We ran PBEsol on the (101) face of tetragonal La3Zn2 (I4/mmm) (11.0 Å thick) and found that its work function is 3.33 eV. When substitutional Co on the Sn site in cubic BaO3Sn (Pm-3m) (1 of 8 replaced) is calculated with r2SCAN, the a is 4.113 angstrom, the average nearest-neighbor distance at the 6-coordinate dopant site is 2.008 angstrom and the ΔV_atom/V_atom is -1.285 %. When substitutional In on the Au site in tetragonal AgAu2Pd9 (P4/mmm) (1 of 4 replaced) is calculated with HSE06, the near-Fermi-level density of states (DOS, window half-width ≈ 0.4 eV) is 0.675 states/eV per atom. When substitutional Cd on the Hg site (site 1 of 2) in monoclinic Cl6Hg3S2Zr (P21/c) (1 of 6 replaced) is calculated with N12, the calculated width of the largest electronic gap close to EF is 2.797 eV and the calculated occupied-unoccupied gap is 2.797 eV. When the (100) surface of W2Co (I4/mcm) (11.8 Å film) is calculated with r2SCAN, the calculated band gap Eg is 0.00 eV. We ran PBEsol on the (100) face of monoclinic Fe2MnNi3 (C2/m) (14.9 Å thick) (remark: doubtful) and found that its work function is 4.43 eV. We ran PBEsol+DMFT on cubic CoMnRhSi (F-43m) and found that its largest screened d-shell local moment in the paramagnetic phase is 3.584 μ_B and its largest instantaneous d-electron local moment is 3.733 μ_B. We ran r2SCAN on the (110) surface of Pb4CdS5 (I4) (19.4 Å film) and found that its ionization potential (IP) is 4.64 eV.